First-principles data

trigonal ordered PtSe0.5S1.5 (P-3m1, No. 164); rMS-RPBEl (remark: doubtful: it includes the strain energy of another functional's geometry); E_mix (ref. PtSe2 and PtS2, both P-3m1) 0.432 meV/atom